DFT results

When an In atom (with a share of the trapped electrons; neighbours O at 2.03, 2.10 and 2.16 Å; nearest metal Zn at 2.67 Å; 1.83 Å from the defect) at an O vacancy (charge 0; the missing O was bonded to 3 In and 1 Zn; nearest metals Zn at 1.7 Å, In at 1.8 Å, In at 2.2 Å, In at 2.6 Å and Zn at 3.5 Å) in amorphous mixed oxide of indium, gallium and zinc in the atomic proportions 2:1:1 is calculated with DFT-r2SCAN (remark: not checked against measurements; a learned potential made the glass; with the core hole its sign may differ), the In 1s binding energy shift without final-state effects, relative to the In average in the defect-free film is 0.17 eV and the defect-induced initial-state shift in the In 1s binding energy of the same atom is 0.20 eV.

We ran DFT-r2SCAN on an In atom (with a share of the trapped electrons; neighbours O at 2.17, 2.20, 2.26 and 2.28 Å; nearest metal In at 3.18 Å; 5.02 Å from the defect) at interstitial H (charge -1; as a hydroxyl; nearest metals Zn at 2.5 Å, In at 2.7 Å, In at 2.7 Å, In at 2.9 Å and Ga at 3.1 Å) in amorphous mixed oxide of indium, gallium and zinc in the atomic proportions 4:2:3 (remark: not checked against measurements; a learned potential made the glass; it may ionize in a larger cell; metals trap two of the electrons, and in HSE06 such forms are almost never as stable as charge +1; without the cell's charged background, about 0.2 eV higher per unit of positive charge; with the core hole its sign may differ) and found that its In 1s binding energy shift without final-state effects, relative to the In average in the defect-free film is 0.28 eV and its defect-induced initial-state shift in the In 1s binding energy of the same atom is 0.28 eV.

We ran DFT-r2SCAN on an In atom (neighbours O at 2.05, 2.11, 2.22, 2.25, 2.27 and 2.61 Å; nearest metal Zn at 3.04 Å; 2.66 Å from the defect) at interstitial H (charge +1; as a hydroxyl; nearest metals Ga at 2.4 Å, In at 2.5 Å, In at 2.7 Å, In at 2.9 Å and In at 3.0 Å) in a-InGaZnO$_4$ (remark: not checked against measurements; a learned potential made the glass; without the cell's charged background, about 0.2 eV higher per unit of positive charge; with the core hole its sign may differ) and found that its In 1s binding energy shift without final-state effects, relative to the In average in the defect-free film is 0.29 eV and its defect-induced initial-state shift in the In 1s binding energy of the same atom is 0.38 eV.

We ran DFT-r2SCAN on an In atom (bonded to 6 O; 3.60 Å from the defect) at an O vacancy (charge +2; the missing O was bonded to 3 In; nearest metals In at 2.2 Å, In at 2.3 Å, In at 2.3 Å, In at 3.6 Å and In at 3.6 Å) in a-InGaO (In:Ga = 3:1) (remark: not checked against measurements; a learned potential made the glass; without the cell's charged background, about 0.2 eV higher per unit of positive charge; with the core hole its sign may differ) and found that its In 1s binding energy shift without final-state effects, relative to the In average in the defect-free film is -0.06 eV and its defect-induced initial-state shift in the In 1s binding energy of the same atom is 0.07 eV.

We ran DFT-r2SCAN on an In atom (bonded to 6 O; 3.39 Å from the defect) at interstitial H (charge +1; as a hydroxyl; nearest metals In at 2.5 Å, In at 2.6 Å, Zn at 2.8 Å, In at 3.1 Å and Ga at 3.3 Å) in amorphous mixed oxide of indium, gallium and zinc in the atomic proportions 10:1:1 (remark: not checked against measurements; a learned potential made the glass; without the cell's charged background, about 0.2 eV higher per unit of positive charge; with the core hole its sign may differ) and found that its In 1s binding energy shift without final-state effects, relative to the In average in the defect-free film is -0.26 eV and its defect-induced initial-state shift in the In 1s binding energy of the same atom is 0.01 eV.

When an In atom (bonded to 5 O; to 6 O without the defect; 2.33 Å from the defect) at an O vacancy (charge +2; the missing O was bonded to 3 In; nearest metals In at 2.1 Å, In at 2.1 Å, In at 2.3 Å, In at 3.5 Å and In at 3.6 Å) in a-In$_2$O$_3$ is calculated with DFT-r2SCAN (remark: not checked against measurements; a learned potential made the glass; includes a lasting rearrangement of the glass; without the cell's charged background, about 0.2 eV higher per unit of positive charge; with the core hole its sign may differ), the In 1s binding energy shift without final-state effects, relative to the In average in the defect-free film is 0.36 eV and the defect-induced initial-state shift in the In 1s binding energy of the same atom is 0.26 eV.

When an In atom (with a share of the trapped electrons; neighbours O at 2.10, 2.11, 2.23 and 2.25 Å; nearest metal In at 2.88 Å; 2.35 Å from the defect) at an O vacancy holding one H (charge -1; as H on metal; the missing O was bonded to 3 In; nearest metals In at 1.9 Å, In at 2.2 Å, In at 2.4 Å, In at 2.5 Å and Ga at 3.6 Å) in amorphous mixed oxide of indium, gallium and zinc in the atomic proportions 5:1:6 is calculated with DFT-r2SCAN (remark: not checked against measurements; a learned potential made the glass; it may ionize in a larger cell; metals trap two of the electrons, and in HSE06 such forms are almost never as stable as charge +1; includes a lasting rearrangement of the glass; without the cell's charged background, about 0.2 eV higher per unit of positive charge; with the core hole its sign may differ), the In 1s binding energy shift without final-state effects, relative to the In average in the defect-free film is 0.40 eV and the defect-induced initial-state shift in the In 1s binding energy of the same atom is 0.10 eV.

When an In atom (bonded to 6 O; 4.00 Å from the defect) at interstitial H (charge -1; as H on metal; nearest metals Zn at 1.6 Å, In at 1.8 Å, In at 3.0 Å, Ga at 3.2 Å and In at 3.2 Å) in amorphous mixed oxide of indium, gallium and zinc in the atomic proportions 4:1:1 is calculated with DFT-r2SCAN (remark: not checked against measurements; a learned potential made the glass; usually not the lowest form at this charge; without the cell's charged background, about 0.2 eV higher per unit of positive charge; with the core hole its sign may differ), the In 1s binding energy shift without final-state effects, relative to the In average in the defect-free film is -0.45 eV and the defect-induced initial-state shift in the In 1s binding energy of the same atom is -0.07 eV.

We ran DFT-r2SCAN on an In atom (bonded to 6 O; 3.72 Å from the defect) at an O vacancy holding one H (charge +1; as H on metal; the missing O was bonded to 3 In; nearest metals In at 2.0 Å, In at 2.3 Å, In at 2.5 Å, Zn at 3.6 Å and In at 3.7 Å) in amorphous mixed oxide of indium, gallium and zinc in the atomic proportions 3:1:2 (remark: not checked against measurements; a learned potential made the glass; without the cell's charged background, about 0.2 eV higher per unit of positive charge; with the core hole its sign may differ) and found that its In 1s binding energy shift without final-state effects, relative to the In average in the defect-free film is 0.12 eV and its defect-induced initial-state shift in the In 1s binding energy of the same atom is 0.15 eV.

We ran DFT-r2SCAN on an In atom (bonded to 5 O; 3.92 Å from the defect) at interstitial H (charge -1; as a hydroxyl; nearest metals Zn at 2.3 Å, Zn at 2.4 Å, In at 2.5 Å, Zn at 2.8 Å and Zn at 3.1 Å) in amorphous In-Ga-Zn oxide (In:Ga:Zn = 1:1:2) (remark: not checked against measurements; a learned potential made the glass; metals trap two of the electrons, and in HSE06 such forms are almost never as stable as charge +1; without the cell's charged background, about 0.2 eV higher per unit of positive charge; with the core hole its sign may differ) and found that its In 1s binding energy shift without final-state effects, relative to the In average in the defect-free film is -0.11 eV and its defect-induced initial-state shift in the In 1s binding energy of the same atom is -0.38 eV.

When an In atom (bonded to 6 O; 3.94 Å from the defect) at interstitial H (charge -1; as H on metal; nearest metals Zn at 1.7 Å, Zn at 1.7 Å, In at 2.7 Å, In at 3.0 Å and Zn at 3.0 Å) in a-InZnO (In:Zn = 1:5) is calculated with DFT-r2SCAN (remark: not checked against measurements; a learned potential made the glass; usually not the lowest form at this charge; without the cell's charged background, about 0.2 eV higher per unit of positive charge; with the core hole its sign may differ), the In 1s binding energy shift without final-state effects, relative to the In average in the defect-free film is -0.07 eV and the defect-induced initial-state shift in the In 1s binding energy of the same atom is -0.14 eV.

We ran DFT-r2SCAN on an In atom (bonded to 4 O and 1 H; to 5 O without the defect; 1.88 Å from the defect) at an O vacancy holding two H (charge 0; as two H on metals; the missing O was bonded to 2 In and 2 Zn; nearest metals In at 2.1 Å, Zn at 2.2 Å, Zn at 2.3 Å, In at 2.3 Å and Zn at 3.3 Å) in a-InZnO (In:Zn = 2:1) (remark: not checked against measurements; a learned potential made the glass; with the core hole its sign may differ) and found that its In 1s binding energy shift without final-state effects, relative to the In average in the defect-free film is 0.12 eV and its defect-induced initial-state shift in the In 1s binding energy of the same atom is 0.26 eV.

When an In atom (bonded to 5 O and 1 H; to 6 O without the defect; 1.93 Å from the defect) at an O vacancy holding one H (charge +1; as H on metal; the missing O was bonded to 2 In and 2 Zn; nearest metals In at 2.1 Å, Zn at 2.2 Å, In at 2.5 Å, Zn at 2.7 Å and Zn at 2.7 Å) in a-InZnO (In:Zn = 1:3) is calculated with DFT-r2SCAN (remark: not checked against measurements; a learned potential made the glass; without the cell's charged background, about 0.2 eV higher per unit of positive charge; with the core hole its sign may differ), the In 1s binding energy shift without final-state effects, relative to the In average in the defect-free film is 0.28 eV and the defect-induced initial-state shift in the In 1s binding energy of the same atom is 0.34 eV.

We ran DFT-r2SCAN on an In atom (neighbours O at 2.12, 2.15, 2.19, 2.20 and 2.35 Å; H at 1.97 Å; nearest metal Ga at 3.02 Å; 1.97 Å from the defect) at an O vacancy holding two H (charge 0; as two H on metals; the missing O was bonded to 1 In and 2 Ga; nearest metals Ga at 1.9 Å, In at 2.4 Å, In at 3.1 Å, Ga at 3.3 Å and Ga at 3.4 Å) in a-InGaO (In:Ga = 1:2) (remark: not checked against measurements; a learned potential made the glass; includes a lasting rearrangement of the glass; with the core hole its sign may differ) and found that its In 1s binding energy shift without final-state effects, relative to the In average in the defect-free film is -0.39 eV and its defect-induced initial-state shift in the In 1s binding energy of the same atom is 0.11 eV.

We ran DFT-r2SCAN on an In atom (bonded to 5 O; to 6 O without the defect; 3.66 Å from the defect) at interstitial H (charge -1; as H on metal; nearest metals In at 1.8 Å, Ga at 2.0 Å, Ga at 2.6 Å, Zn at 2.8 Å and In at 3.4 Å) in amorphous mixed oxide of indium, gallium and zinc in the atomic proportions 5:1:3 (remark: not checked against measurements; a learned potential made the glass; usually not the lowest form at this charge; without the cell's charged background, about 0.2 eV higher per unit of positive charge; with the core hole its sign may differ) and found that its In 1s binding energy shift without final-state effects, relative to the In average in the defect-free film is -0.11 eV and its defect-induced initial-state shift in the In 1s binding energy of the same atom is -0.17 eV.

We ran DFT-r2SCAN on an In atom (bonded to 6 O; 3.02 Å from the defect) at interstitial H (charge -1; as H on metal; nearest metals In at 1.8 Å, In at 2.2 Å, In at 2.5 Å, In at 3.0 Å and In at 3.2 Å) in amorphous In-Ga oxide (In:Ga = 2:1) (remark: not checked against measurements; a learned potential made the glass; usually not the lowest form at this charge; includes a lasting rearrangement of the glass; without the cell's charged background, about 0.2 eV higher per unit of positive charge; with the core hole its sign may differ) and found that its In 1s binding energy shift without final-state effects, relative to the In average in the defect-free film is -0.11 eV and its defect-induced initial-state shift in the In 1s binding energy of the same atom is 0.10 eV.